Computed values

[LDA] SnGeBi4S8 (C2/m), two-dimensional (2D) nanosheet, 1L nanosheet: ionisation energy = 6.40 eV
[PBE] TlIn2I3, sheet: EA = 2.66 eV
[PBE] α-cristobalite silica, oxygen-site fluorine, 12.5% F doping: calculated electronic gap between occupied and empty levels = 0.000 eV
[PBE] lanthanum nickel silicide LaNiSi (I41md), (100) surface plane, 8.4 Å thick: electronic density of states near the Fermi level (within about 0.2 eV) = 0.848 states/eV per atom
[PBE] GeSi3C4 (Cm): length of lattice vector a = 9.890 angstrom, length of lattice vector b = 2.863 angstrom, unit cell dimension c = 6.686 angstrom, crystallographic density Dx = 3.739 g/cm³, average nearest-neighbor distance ⟨dNN⟩ = 1.805 angstrom, lattice parameter β (conventional cell) = 106.0 deg
[PBEsol] Sc-Au compound ScAu2 (I4/mmm), scandium-site magnesium, 1 in every 9 substituted: electronic density of states near the Fermi level (within about 0.4 eV) = 0.356 states/eV per atom
[PBEsol+D3(BJ)] cadmium zinc oxide CdZnO2 (P3m1), (11-20) surface plane, 6.9 Å thick: ionisation energy = 5.88 eV
[AM05] Na3N (P6/mmm), (11-20) surface, 8.9 Å film: γ_surf = 0.35 J/m2